With DFT (r2SCAN), we obtain for U2V2O11 in P21/c a modulus of rigidity of 21 GPa and a Young's modulus (Y) of 55 GPa.
With r2SCAN+rVV10, we obtain for PtThTe in P4/nmm a modulus of rigidity of 24 GPa and a Young's modulus (Y) of 67 GPa.
With DFT (r2SCAN), we obtain for monoclinic BaSnO2 (barium tin oxide) in P21/c, monoclinic a modulus of rigidity of 25 GPa and a Young's modulus (Y) of 66 GPa.
With DFT (r2SCAN), we obtain for A15 wolfram a modulus of rigidity of 144 GPa and a Young's modulus (Y) of 375 GPa. In experiments on W (Im-3m), the shear modulus is 152 GPa (single crystal, same in all crystal directions) and the Young's modulus is 411 GPa (isotropic).
With DFT (r2SCAN), we obtain for tetragonal Cs2InAlO4 (cesium indium aluminum oxide) in I-4, tetragonal a modulus of rigidity of 24 GPa and a Young's modulus (Y) of 64 GPa.
Calculations on tetragonal Mg11Zn4ScS16 (magnesium zinc scandium sulfide) in I4/mmm, tetragonal with DFT (PBEsol) yield a modulus of rigidity of 50 GPa and a Young's modulus (Y) of 124 GPa.
With r2SCAN+rVV10, we obtain for LiBeB5As in Cmce a modulus of rigidity of 124 GPa and a Young's modulus (Y) of 292 GPa.
Calculations on monoclinic Ho3CoI3 (holmium cobalt iodide) in P21/m, monoclinic with DFT (r2SCAN) yield a modulus of rigidity of 17 GPa and a Young's modulus (Y) of 39 GPa.
With DFT (r2SCAN), we obtain for hexagonal manganese monoarsenide in P63/mmc, hexagonal a modulus of rigidity of 43 GPa and a Young's modulus (Y) of 108 GPa.
With DFT (r2SCAN), we obtain for monoclinic Hf7TeO16 in P21, monoclinic a modulus of rigidity of 93 GPa and a Young's modulus (Y) of 241 GPa.
With DFT (r2SCAN), we obtain for monoclinic La2Ta2O7Br2 in C2/m, monoclinic a modulus of rigidity of 34 GPa and a Young's modulus (Y) of 88 GPa.
With r2SCAN+U, we obtain for rhombohedral Ca33Mn4GeO38 in R3, rhombohedral a modulus of rigidity of 74 GPa and a Young's modulus (Y) of 182 GPa.